Simulation summary

PET-OMat-S (machine-learned potential) predicts that Sr4Ca4Mg3Ag (space group P1, #1) (remark: doubtful: the cell and its end members may not have kept one structure) has a mixing enthalpy with respect to C2/m SrCaAg and C2/m SrCaMg of 0.885 meV/atom.